- Ho₂Co₂Ga (Immm, #71): DFT-r2SCAN ρ_calc 9.39 g/cm^3, energy above the convex hull of competing phases 31 meV/atom, N(E_F) 0.41 per eV per atom
- ZrGe₂O₆ (P3̄1m, #162): DFT (LDA) ρ_calc 6.01 g/cm^3, energy above the convex hull of competing phases 47 meV/atom
- CuAlP₂S₆ (C2, #5): r2SCAN+rVV10 magnetic moment per atom 0.0 Bohr magnetons per atom
- weberite-type La₃TaO₇, Heᵢ defect: DFT-r2SCAN single-atom helium binding energy in the host -0.61 eV, effective volume of one added helium atom 8.5 Å3, change in the cell's net magnetic moment due to a single helium interstitial 0.00 μ_B
- BeCdSi2P4 (I-4): DFT-r2SCAN E_form -0.3 eV/atom
- 2H-niobium(IV) selenide: rev-vdW-DF2 magnetic moment per atom 0.0 Bohr magnetons per atom
- NbNi(011̄2) surface (R3̄m, #166): DFT-r2SCAN surface energy per unit area 2.6 J/m^2
- Mn2Fe3Ga3 (Pmmm), (001) surface, slab: large: DFT-r2SCAN r2SCAN-calculated hydrogen adsorption energy ΔE_H 0.176 eV
- hafnium silicon selenide (HfSiSe) (P4/nmm, #129): DFT-r2SCAN magnetic moment per atom 0.0 Bohr magnetons per atom
- Hf₃SnO₈ (P2, #3): DFT-HSE06 V/N 12 A^3/atom
- AgIn₂SbTe₂ (Cm, #8): DFT-HSE06 calculated energy gap 0.6 eV
- Ti₆Ga₂C(101̄1) surface (P3̄m1, #164): DFT-r2SCAN electron work function 3.7 eV
- Gd₃NbO₇ (Cmcm, #63): r2SCAN+rVV10 calculated energy gap 3.2 eV
- CaCu₃Mn₂Ru₂O₁₂ (C2/m, #12): DFT-r2SCAN compression modulus 217 GPa
- Ir2Cu (P-3m1), (0001) surface: the study of adsorption in BEEF-vdW (on RPBE's structures) σ_BEEF-vdW(ΔE_ads(O)) 0.23 eV, BEEF-vdW ensemble standard deviation of the CO adsorption energy 0.12 eV, BEEF-vdW error estimate for the adsorption energy of O relative to that of CO 0.26 eV
- Ca₄Zr₃TaV₈O₃₂ (I4̄2m, #121): DFT-r2SCAN ρ_calc 4.27 g/cm^3, energy above the convex hull of competing phases 34 meV/atom, E_coh 6.37 eV/atom, N(E_F) 0.11 per eV per atom
- NaNbO3 (Pna21), neutral O vacancy: DFT-r2SCAN change in net spin moment caused by a single vacancy 0.00 μ_B
- YMgPd (P6̄2m, #189): DFT-r2SCAN V/N 22 A^3/atom
- LaSnO (P4/nmm), (102) surface: DFT-r2SCAN (remark: on (102), with the saddle 0.04 eV below the gas) r2SCAN activation energy for NH₃ dissociation from the gas phase 0.00 eV
- CdAlAsSe (Pca2₁, #29): an optimally tuned hybrid (PBE-based, with a spin-orbit correction) calculated E_g^dir − E_g (optimally tuned hybrid) 0.00 eV
- LiTaO2 (P63/mmc), (0001) surface: HSE06, as a correction to r2SCAN depth of the HSE06 conduction band minimum below the vacuum level -1.50 eV, HSE06 ionization potential of the most stable surface 1.22 eV
- Tm₃N₂(101̄3) surface (P3̄m1, #164): r2SCAN+D4 surface energy per unit area 1.4 J/m^2
- Ba5Ga6O14 (Cmc21), (111) surface: DFT-r2SCAN surface energy per unit area 0.8 J/m^2
- HoTaN₂ (P6₃/mmc, #194), Vac_{N}⁰ defect, N-rich limit: DFT-r2SCAN defect formation energy 4.6 eV
- NdCoGaH (P4/nmm, #129): DFT-r2SCAN minimum anti-site pair energy 1.07 eV
- SrGaGe₂ (P3̄m1, #164), Vac_{Ga}⁰ defect, Ga-rich limit: r2SCAN+rVV10 defect formation energy 1.3 eV
- magnesium trifluoromethanesulfonate (MgC₂S₂O₆F₆) (R3̄, #148), (0001) face: DD-RSH-CAM, as a correction to r2SCAN+rVV10 E_vac − E_VBM (DD-RSH-CAM) 11.75 eV, electron affinity χ calculated with DD-RSH-CAM -0.98 eV
- LiMgPdSn-type MnFeCoGe: DFT-r2SCAN V/N 11 A^3/atom
- Eu₃(BO₃)₂ (C2/c, #15): DFT-r2SCAN compression modulus 87 GPa
- SrMg₂P₂ (P3̄m1, #164): r2SCANh E_form -1.2 eV/atom
- cobalt disulphide (CoS₂) (Pa3̄, #205): DFT-r2SCAN ρ_calc 4.84 g/cm^3, energy above the convex hull of competing phases -30 meV/atom, E_coh 3.98 eV/atom, N(E_F) 0.32 per eV per atom [experiment: density = 4.8 g/cm³ (cattierite)]
- rutile TiO2 (P42/mnm), interstitial Fe: DFT-r2SCAN (remark: may include the filling of a band) single-atom iron binding energy in the host -1.72 eV